Simulation summary

We ran hybrid DFT (HSE06) on interstitial H near the SiO2/Ge(001) interface (on the a-SiO2 side, 5.6 Å from interface 2, bonds: 1 O at charge +1, 1 Si at charge -1) (remark: one site in one model; shallow levels aren't counted; its depth differs with its charge) and found that its thermodynamically stable charge state across the entire band gap of Ge is 1 e.

When Ge_db + H (site back-bonded to three Ge) near the interface of a GeO2 film on a Ge(001) substrate (located in Ge, interface 2 at a distance of 1.5 Å) is calculated with HISS (remark: one site in one model; shallow levels aren't counted; a lower structure may be missing), the thermodynamically stable charge state across the entire band gap of Ge is 0.00 e.

We ran hybrid DFT (HSE06) on interstitial H near the interface of pseudomorphic Ge on Si(001) (5.8 Å into the Ge from interface 1, bonded to 2 Ge at charge +1, bonded to 1 Ge at charge -1) (remark: one site in one model; shallow levels aren't counted) and found that its thermodynamically stable charge state across the entire band gap of Ge is -1 e.

We ran hybrid DFT (HSE06) on interstitial H near the HfO2/Ge(001) interface (0.4 Å into the Ge from interface 2, the lower (001) face of Ge against HfO2, bonded to 1 O at charge +1, bonded to 1 O at charge -1) (remark: one site in one model; shallow levels aren't counted; its depth differs with its charge) and found that its thermodynamically stable charge state across the entire band gap of Ge is 1 e.

We ran hybrid DFT (HSE06) on oxygen vacancy near the Al2O3/Ge(001) interface (in amorphous Al2O3, 0.4 Å from interface 1, where the upper (001) face of Ge meets Al2O3) (remark: one site in one model; shallow levels aren't counted) and found that its thermodynamically stable charge state across the entire band gap of Ge is 0.00 e.